DFT results

Within DD-r2SCANH, LaYIn2O6 in Pmn21 is found to have a calculated band gap of 5.23 eV.
Within HSE06 hybrid DFT, K2CdPbO4 in I-42m is found to have a calculated Eg^dir of 2.458 eV.
ordered Mg0.5Hg0.5Te in P3m1 was studied in rev-vdW-DF2, where its V/N equals 36.0 Å³ per atom.
Cd2Be2S3Se in R3m (-1.5% uniaxial strain along [1-100]) was studied in DFT (PBEsol), where its minimum optical phonon frequency ω_min at the Γ point (imaginary modes negative) equals 32.33 cm⁻¹, its relative permittivity εr (electronic contribution, averaged over directions) equals 6.171 and its zero-frequency electronic refractive index (directional average) equals 2.484.
Within MACE-MPA-0 (machine-learned potential), ScNbCr4 in F-43m is found to have a VRH shear modulus G of 50.27 GPa, a Young's modulus E in the Hill approximation of 137.5 GPa, a C11 of 220.7 GPa, a C12 of 148.6 GPa, a C44 of 62.81 GPa and a Poisson's ratio from the Hill-averaged bulk and shear moduli of 0.367.
Within M06-2X, AlB4N5 in I-4m2 ((001) in-plane biaxial strain of -2.25%) is found to have a calculated Eg^dir of 8.368 eV.
Within HSE12s, Ti2TaGe3 in Pmmm is found to have a V/N of 15.9 Å³ per atom.
Within HSE06 hybrid DFT, SnCdS2 in P3m1 (remark: without LO-TO splitting) is found to have a highest phonon wavenumber at q = 0 (without LO–TO splitting) of 294 cm⁻¹.
RuCuZn in P4/nmm (keeping the RuCuAl lattice) was studied in r2SCAN meta-GGA, where its average nearest-neighbor distance equals 2.518 Å and its average Zn-site bond length (14 nearest neighbors) equals 2.724 Å.
W4Cu in I4/m was studied in WC (remark: doubtful: it includes the strain energy of another functional's geometry), where its heat of formation equals 0.30 eV/atom.
Within PET-OMAD-S (machine-learned potential), CaZnAsF in P4/nmm (remark: without LO-TO splitting) is found to have a highest phonon wavenumber at q = 0 (without LO–TO splitting) of 302 cm⁻¹.
HgGa4Sb4S in R3m was studied in DFT (PBEsol), where its V/N equals 27.9 Å³ per atom.
Ba2Ni3 in P-3m1 was studied in rMS-RPBEl, where its V/N equals 28.4 Å³ per atom.
ordered Cd0.75Hg0.25S in R3m was studied in DFT (PBEsol) (remark: without LO-TO splitting), where its highest phonon wavenumber at q = 0 (without LO–TO splitting) equals 294 cm⁻¹.
Within PET-MAD-S 1.6 (machine-learned potential), CsRbGeCl4 in I4mm is found to have a heat of formation of -1.71 eV/atom.
Na2YBiTe4 in P2/m was studied in DFT-LDA (remark: doubtful: it includes the strain energy of another functional's geometry), where its heat of formation equals -0.90 eV/atom.
WCo2 in Fd-3m was studied in r2SCAN meta-GGA, where its density ρ equals 13.59 g cm⁻³, its average nearest-neighbor distance equals 2.489 Å, its unit-cell parameter a equals 6.656 Å and its average W-site bond length (16 nearest neighbors) equals 2.790 Å.
FeCo4Mn in P6/mmm (uniaxial [0001] strain of -1.2%) was studied in r2SCAN meta-GGA (remark: doubtful), where its net spin moment equals 0.99 μB/atom.
Within TM, BaAu2Sb2 in P21/m is found to have a density of states within about 0.2 eV of the Fermi energy of 0.344 states/eV per atom.
CdZnSe2 in P-4m2 (-2% biaxial strain in the (001) plane) was studied in DFT (PBEsol) (remark: without LO-TO splitting), where its highest phonon wavenumber at q = 0 (without LO–TO splitting) equals 208 cm⁻¹.
Within r2SCAN+rVV10, Pt3Rh in P-6m2 (on the lattice of Pt3Au) is found to have a net spin moment of 0.63 μB/atom.
ordered Mg0.5Cd0.5Te0.25S0.75 in Cm was studied in r2SCAN+D3(BJ) (remark: doubtful: it includes the strain energy of another functional's geometry), where its ΔH_mix relative to MgCdS2 (Cm) and MgCdTe2 (Cm) equals 32.88 meV per atom.
Within r2SCAN meta-GGA, CaLa2Te3 in P-3m1 is found to have a basal-plane resistivity due to electron-phonon scattering at 300 K of 43.88 micro-ohm cm, a phonon-limited resistivity along the c axis at 300 K of 210.0 micro-ohm cm, an electron-phonon coupling constant λ of 0.358 and an electronic mean free path at T = 300 K of 5.165 nm.
SiCl3Br in Pmn21 was studied in HSE06+D3(BJ), where its calculated Eg^dir equals 6.433 eV.